DFT results

ordered Sn1.5Ge0.5C (space group P3m1) by LDA -> average DOS within approximately ±0.4 eV of the Fermi level 0.201 states/eV per atom
Ge5Si6C5 (space group Cm), at 4 GPa by GFN1-xTB (tight binding) -> average DOS within approximately ±0.4 eV of the Fermi level 0.124 states/eV per atom
TaNbO4 (space group Pmmm), at 6 GPa by PBEsol -> average DOS within approximately ±0.4 eV of the Fermi level 0.417 states/eV per atom
Hf2ZrNb3N6 (space group P3m1), +2% biaxial strain in the (0001) plane by LDA -> average DOS within approximately ±0.4 eV of the Fermi level 0.393 states/eV per atom, elastic strain energy 13.24 meV atom⁻¹, mean in-plane normal stress in the tension-positive convention 9.649 GPa
NbSi5C3Ge3 (space group P3m1), +3.6% biaxial strain in the (0001) plane by rSCAN -> average DOS within approximately ±0.4 eV of the Fermi level 0.241 states/eV per atom
SbNbAs2I2 (space group Imm2) by r²SCAN (remark: doubtful: the average over energy may be far from the value at the Fermi level itself, and can even change the other way) -> average DOS within approximately ±0.4 eV of the Fermi level 0.299 states/eV per atom
YCo6Ge6 (space group P6/mmm) by r²SCAN -> average DOS within approximately ±0.4 eV of the Fermi level 0.553 states/eV per atom
Au2Pd2SnSb (space group Pmm2), on the lattice of Au2In2SnSb by PBE -> average DOS within approximately ±0.4 eV of the Fermi level 0.553 states/eV per atom
HfTa2Nb2C5 (space group P-1), P-1 order by AM05 -> average DOS within approximately ±0.4 eV of the Fermi level 0.305 states/eV per atom
TiIr3O8 (space group C2/m), +3.6% uniaxial strain along [010] by r²SCAN+rVV10 -> average DOS within approximately ±0.4 eV of the Fermi level 0.417 states/eV per atom
manganese ferrite (space group F-43m) by PBEsol -> average DOS within approximately ±0.4 eV of the Fermi level 0.815 states/eV per atom, electron spin polarization in an energy window around E_F -14.01 %
RbAgCuBr4 (space group P42/mmc), -1% biaxial strain in the (100) plane by RPBE (remark: doubtful) -> average DOS within approximately ±0.4 eV of the Fermi level 0.305 states/eV per atom
Al8O8TeSe3 (space group C2/m), at 2.5 GPa by PBEsol (remark: doubtful) -> average DOS within approximately ±0.4 eV of the Fermi level 0.051 states/eV per atom
W4HfSi7 (space group Amm2), at 4 GPa by vdW-DF-cx -> average DOS within approximately ±0.4 eV of the Fermi level 0.167 states/eV per atom
MgTi11Si8 (space group P4/m), -0.8% biaxial strain in the (001) plane by PBE -> average DOS within approximately ±0.4 eV of the Fermi level 0.750 states/eV per atom, elastic strain energy 1.893 meV atom⁻¹, mean in-plane normal stress in the tension-positive convention -2.041 GPa
lithium niobite (space group P3m1) by PBE+D3(BJ) -> average DOS within approximately ±0.4 eV of the Fermi level 0.266 states/eV per atom
SnSi5C2Ge4 (space group Cm) by GFN1-xTB (tight binding) -> average DOS within approximately ±0.4 eV of the Fermi level 0.091 states/eV per atom
epsilon-AuSn2, -0.75% biaxial strain in the (001) plane by SCAN -> average DOS within approximately ±0.4 eV of the Fermi level 0.359 states/eV per atom
W2Re2SeTe7 (space group P3m1) by rVV10 -> average DOS within approximately ±0.4 eV of the Fermi level 0.485 states/eV per atom
ordered W0.75Mo0.25B2 (space group P3m1), +2.25% shear strain between [11-20] and [1-100] by PBE -> average DOS within approximately ±0.4 eV of the Fermi level 0.284 states/eV per atom, elastic strain energy 3.295 meV atom⁻¹, shearing stress (τ) 5.109 GPa
HfZrTaN3 (space group P-3m1) by AM05 -> average DOS within approximately ±0.4 eV of the Fermi level 0.370 states/eV per atom
PTaC2 (space group P3m1) by LDA -> average DOS within approximately ±0.4 eV of the Fermi level 0.208 states/eV per atom
ScAuGe (space group P4/nmm) by PBE -> average DOS within approximately ±0.4 eV of the Fermi level 0.504 states/eV per atom, configurational energy (F-43m ordering taken as zero) 324.1 meV atom⁻¹
ordered W0.75Mo0.25Si2 (space group C2/m), -1.5% uniaxial strain along [100] by PBE -> average DOS within approximately ±0.4 eV of the Fermi level 0.126 states/eV per atom